- BaCa3Pd [I4mm]: r2SCAN+rVV10 mean Bader basin volume (Ba) 40.8 Å³, mean Bader basin volume (Ca) 30.3 Å³, mean Bader basin volume (Pd) 64.0 Å³
- Nb2SiTe4 [P21/c, #14]: r2SCAN+rVV10 mean Bader basin volume (Nb) 14.8 Å³, mean Bader basin volume (Si) 16.1 Å³, mean Bader basin volume (Te) 33.8 Å³
- Zr4InN [P2/m, #10]: DFT-r2SCAN mean Bader basin volume (Zr) 19.4 Å³, mean Bader basin volume (In) 27.5 Å³, mean Bader basin volume (N) 12.4 Å³
- SrCoSi [P4/nmm, #129]: r2SCAN+rVV10 mean Bader basin volume (Sr) 25.3 Å³, mean Bader basin volume (Co) 14.7 Å³, mean Bader basin volume (Si) 27.5 Å³
- LiSi2BO6 [Ibam, #72]: DFT-r2SCAN mean Bader basin volume (Li) 3.4 Å³, mean Bader basin volume (Si) 2.7 Å³, mean Bader basin volume (B) 1.1 Å³, mean Bader basin volume (O) 17.2 Å³
- Sc2S3 [Fddd]: DFT-r2SCAN mean Bader basin volume (Sc) 10.0 Å³, mean Bader basin volume (S) 28.9 Å³
- CaRuRh2Ga4 [R-3m, #166]: DFT-r2SCAN mean Bader basin volume (Ca) 14.6 Å³, mean Bader basin volume (Ru) 16.1 Å³, mean Bader basin volume (Rh) 21.1 Å³, mean Bader basin volume (Ga) 15.4 Å³
- Mg2Ni2Cu [P4/mbm, #127]: DFT-r2SCAN mean Bader basin volume (Mg) 6.0 Å³, mean Bader basin volume (Ni) 20.5 Å³, mean Bader basin volume (Cu) 18.4 Å³
- TaMoSe2S2 [P-6m2]: r2SCAN+rVV10 mean Bader basin volume (Ta) 12.6 Å³, mean Bader basin volume (Mo) 13.8 Å³, mean Bader basin volume (Se) 24.0 Å³, mean Bader basin volume (S) 23.1 Å³
- Na2SeF6 [P-31m, #162]: DFT-r2SCAN mean Bader basin volume (Na) 8.1 Å³, mean Bader basin volume (Se) 9.5 Å³, mean Bader basin volume (F) 15.6 Å³
- Ba2PtSi [R3m, #160]: r2SCAN+rVV10 mean Bader basin volume (Ba) 46.8 Å³, mean Bader basin volume (Pt) 29.4 Å³, mean Bader basin volume (Si) 22.2 Å³
- Y2Ag3Au2 [Cmmm]: DFT-r2SCAN mean Bader basin volume (Y) 15.4 Å³, mean Bader basin volume (Ag) 22.5 Å³, mean Bader basin volume (Au) 25.7 Å³
- Ti3P-type Ta3Si: DFT-r2SCAN mean Bader basin volume (Ta) 16.5 Å³, mean Bader basin volume (Si) 17.6 Å³
- RuBrCl6 [C2/c, #15]: r2SCAN+rVV10 mean Bader basin volume (Ru) 12.0 Å³, mean Bader basin volume (Br) 28.2 Å³, mean Bader basin volume (Cl) 28.3 Å³
- RuRh3Al4 [Pmmm]: DFT-r2SCAN mean Bader basin volume (Ru) 22.2 Å³, mean Bader basin volume (Rh) 21.2 Å³, mean Bader basin volume (Al) 4.9 Å³
- Li2Sn [Cmcm, #63]: DFT-r2SCAN mean Bader basin volume (Li) 4.0 Å³, mean Bader basin volume (Sn) 48.0 Å³
- AuCrI4 [C2/c, #15]: r2SCAN+U+rVV10 mean Bader basin volume (Au) 32.9 Å³, mean Bader basin volume (Cr) 11.8 Å³, mean Bader basin volume (I) 43.2 Å³
- Ag2ZnSiS4 [Pmn21, #31]: DFT-r2SCAN mean Bader basin volume (Ag) 21.5 Å³, mean Bader basin volume (Zn) 13.2 Å³, mean Bader basin volume (Si) 5.9 Å³, mean Bader basin volume (S) 26.0 Å³
- SrNi2In5 [Immm, #71]: DFT-r2SCAN mean Bader basin volume (Sr) 21.0 Å³, mean Bader basin volume (Ni) 17.8 Å³, mean Bader basin volume (In) 24.0 Å³
- La2ScNi2 [P4/mbm, #127]: DFT-r2SCAN mean Bader basin volume (La) 24.2 Å³, mean Bader basin volume (Sc) 18.9 Å³, mean Bader basin volume (Ni) 22.9 Å³
- CuAu3Zn2 [Cmmm, #65]: DFT-r2SCAN mean Bader basin volume (Cu) 11.2 Å³, mean Bader basin volume (Au) 19.3 Å³, mean Bader basin volume (Zn) 11.1 Å³
- HfSnCl6 [P-31c, #163]: r2SCAN+rVV10 mean Bader basin volume (Hf) 11.5 Å³, mean Bader basin volume (Sn) 22.1 Å³, mean Bader basin volume (Cl) 32.3 Å³
- Cs6SrI8 [R-3, #148]: r2SCAN+rVV10 mean Bader basin volume (Cs) 40.1 Å³, mean Bader basin volume (Sr) 20.5 Å³, mean Bader basin volume (I) 57.9 Å³
- BaCrS2 [P4/nmm, #129]: DFT-r2SCAN mean Bader basin volume (Ba) 27.0 Å³, mean Bader basin volume (Cr) 12.0 Å³, mean Bader basin volume (S) 29.2 Å³